Computed values

crystal	symmetry	method	remark	result
orthorhombic CuAg₃	Pmmn	MACE-MPA-0 (machine-learned potential)	-	lowest optical phonon frequency at Γ (imaginary shown as negative) 63.66 cm^-1
Cs2K3AuO2Te	P-4m2	r2SCAN+D3(BJ)-ATM	-	lowest optical phonon frequency at Γ (imaginary shown as negative) 22.87 cm^-1; mean high-frequency relative permittivity 3.313; directionally averaged long-wavelength refractive index 1.820
monoclinic NiCoPt₁₀	P2/m	PET-OMat-S (machine-learned potential)	not the ground state	lowest optical phonon frequency at Γ (imaginary shown as negative) -29.22 cm^-1
hexagonal In₂PtIrMg₄	P6̄m2	MACE-MPA-0 (machine-learned potential)	-	lowest optical phonon frequency at Γ (imaginary shown as negative) 52.66 cm^-1
trigonal MgCa₂S₃	P3̄m1	WC	-	lowest optical phonon frequency at Γ (imaginary shown as negative) 131.6 cm^-1
orthorhombic Os₂BC₃	Fmm2	r²SCAN	-	lowest optical phonon frequency at Γ (imaginary shown as negative) 96.98 cm^-1
orthorhombic Ga₄Ni₂LuDy	Amm2	MACE-MPA-0 (machine-learned potential)	not the ground state	lowest optical phonon frequency at Γ (imaginary shown as negative) 75.82 cm^-1
Ga2AlAs2P	P3m1	PBEsol	-	lowest optical phonon frequency at Γ (imaginary shown as negative) 39.16 cm^-1